Computed values

With PBEsol on rescaled r2SCAN geometries, we obtain for vacancy-trapped bromine in cubic Rh (rhodium) (Fm-3m) (equilibrated vacancies, P_Br2 = 1 bar, provided no compound phase forms) (remark: not checked against measurements) a base-10 logarithm of the solid solubility of bromine at 100 °C in atoms per matrix atom of -41.7, a base-10 logarithm of the solid solubility of bromine at 400 °C in atoms per matrix atom of -24.7 and a base-10 logarithm of the solid solubility of bromine at 800 °C in atoms per matrix atom of -16.7.
With RPBE on rescaled r2SCAN geometries, we obtain for a bromine interstitial defect in cubic NiAl (nickel monoaluminide) (Pm-3m) (p(HBr) = p(H2) = 1 bar, assuming no compound formation) (remark: not checked against measurements; the small cell strains the interstitial, raising its energy) a base-10 logarithm of the solid solubility of bromine at 100 °C in atoms per matrix atom of -109.7, a base-10 logarithm of the solid solubility of bromine at 400 °C in atoms per matrix atom of -62.9 and a base-10 logarithm of the solid solubility of bromine at 800 °C in atoms per matrix atom of -41.2.
Calculations on a bromine interstitial defect in orthorhombic TiSi2 (titanium disilicide) (Fddd) (Br_Si plus the kicked-out Si atom, p_Br2 = 1 bar, competing compounds not considered) with PBEsol on rescaled r2SCAN geometries (remark: not checked against measurements) yield a base-10 logarithm of the solid solubility of bromine at 100 °C in atoms per matrix atom of -57.4, a base-10 logarithm of the solid solubility of bromine at 400 °C in atoms per matrix atom of -34.0 and a base-10 logarithm of the solid solubility of bromine at 800 °C in atoms per matrix atom of -23.1.
Calculations on vacancy-trapped bromine in hexagonal Ru (ruthenium) (P63/mmc) (vacancies in thermal equilibrium, HBr and H2 partial pressures of 1 bar each, neglecting compound formation) with RPBE on rescaled r2SCAN geometries (remark: not checked against measurements) yield a base-10 logarithm of the solid solubility of bromine at 100 °C in atoms per matrix atom of -66.7, a base-10 logarithm of the solid solubility of bromine at 400 °C in atoms per matrix atom of -38.8 and a base-10 logarithm of the solid solubility of bromine at 800 °C in atoms per matrix atom of -25.8.